Task: estimate the transition-state theory on r2SCAN+rVV10 result for the reaction [C4H9S]* + LaCp3 → C5H5* + [C4H9S]La(C5H5)2* (LaCp3 = tris(cyclopentadienyl)lanthanum) at a full inhibitor layer of butanethiol (bound by BuSH + OH* → C4H9S* + H2O; 3.3 per nm²) on a-HfO$_{2}$ slab with 6.7 surface OH per nm² (A = 1.19 nm², P = 10 Pa) (remark: not checked against measurements; an unconfirmed saddle; in the adsorbed product the ligand only bridges to the surface; one patch of a glass that a learned potential made; the product can fall back, so it assumes a further step that takes 1 s; with estimated vibrations).
Answer: log10 of the net rate per site in s⁻¹, ignoring competing reactions (150 °C) -8.5, log10 of the net rate per site in s⁻¹, ignoring competing reactions (250 °C) -9.7 and log10 of the net rate per site in s⁻¹, ignoring competing reactions (350 °C) -10.6